Crystal & Case & Theory & Remark & Result \\
\hline
surface step CH$_{3}$NC* + O* → CH$_{2}$NC* + OH* on the (110) face of molybdenum & - & harmonic transition-state theory on optB88-vdW//rev-vdW-DF2 & the same calculation in rev-vdW-DF2 missed its lab check on barriers & log10 of the forward rate coefficient in s⁻¹ per surface site at 200 °C, for unit coverages of the reactants -5.2; log10 of the forward rate coefficient in s⁻¹ per surface site at 300 °C, for unit coverages of the reactants -2.1; log10 of the forward rate coefficient in s⁻¹ per surface site at 400 °C, for unit coverages of the reactants 0.1; log10 k$_{b}$ (s⁻¹ per site, unit coverages) at 300 °C 8.5 \\
CH$_{2}$N(ads) → HCN(ads) + H(ads) on Al-terminated Al$_{3}$Ti(110) & - & harmonic transition-state theory on RPBE//rev-vdW-DF2 & - & log10(k$_{f}$/s⁻¹) at 200 °C -0.2; log10(k$_{f}$/s⁻¹) at 300 °C 2.1; log10(k$_{f}$/s⁻¹) at 400 °C 3.7; log10 k$_{b}$ (s⁻¹ per site, unit coverages) at 300 °C 8.7 \\
the reaction Ta(HBr)(NH2)Br3* → Ta(NH2)Br3* + HBr* on N-terminated ε-TaN(10-11) & - & r²SCAN+rVV10//rev-vdW-DF2 & this method puts whole depositions too far uphill & Δ$_{r}$E for separately adsorbed species -1.06 eV \\
a free-standing (111) film of 3 cation layers cut from polar orthorhombic (Pca21) HfO2 & polar axis c, with 4 H2O taken up on each face and 1 × (H⁺ taken off on the positive face and H⁺ added on the negative face) per 45 Å² cell & r²SCAN+rVV10 & not checked against measurements; some molecules are loosely bound and turn easily; sensitive to the arrangement of H & electron potential energy in vacuum outside the positive polar surface minus that outside the negative one 0.87 eV; ionization energy shift with respect to the bare film (referenced to the bulk band edge, average of both faces) -1.67 eV \\
surface step RuHCl(CO)$_{3}$* + H* → RuCl(CO)$_{3}$* + H$_{2}$* on the (0001) face of ruthenium & - & harmonic transition-state theory on rev-vdW-DF2 & this method missed its lab check on barriers; only an estimate, as no saddle converged & log10 k$_{b}$ (s⁻¹ per site, unit coverages) at 300 °C 7.7 \\
amorphous mixed oxide of indium, gallium and zinc in the atomic proportions 1:1:2 & O atom (neighbours Zn at 1.83 Å (which has 3 O), Ga at 1.85 Å (4 O), Zn at 1.95 Å (5 O); 3.48 Å from the defect) at an O vacancy (charge +2; the missing O was bonded to 1 Ga and 2 Zn; nearest metals Zn at 2.4 Å, Zn at 2.5 Å, Ga at 3.0 Å, Zn at 3.6 Å and Zn at 3.6 Å) & r²SCAN & such values missed their lab check; a learned potential made the glass & ¹⁷O quadrupole coupling constant (C_Q) 4.36 MHz; electric-field-gradient (EFG) asymmetry η 0.61 \\
organosilicate glass (SiCOH) with 25% of its bridges as Si-CH$_{2}$-Si (Si$_{32}$C$_{16}$O$_{48}$H$_{32}$ model) & one H2O molecule & transition-state theory on PBE0-D3(BJ) on r²SCAN+rVV10 geometries & not checked against measurements; the glass is a bond-switching model; uncertain by an order of magnitude or more; a real film may be far more permeable & log10 permeability in mol/(m s Pa) at 200 °C (dilute-gas limit, median of 5 cells) -16.4; log10 permeability in mol/(m s Pa) at 400 °C (dilute-gas limit, median of 5 cells) -15.9 \\
Cu at the Σ3 (112)[1-10] symmetric tilt grain boundary in fcc Rh & one solute atom per 0.71 nm² & r²SCAN & only its sign was checked against measurements & Rice-Wang ΔW$_{sep}$ per solute, no solute migration to a better surface site after cleavage (< 0 embrittling) -0.21 eV; ΔW$_{sep}$ (solute at its as-cleaved surface site) -0.05 J m⁻² \\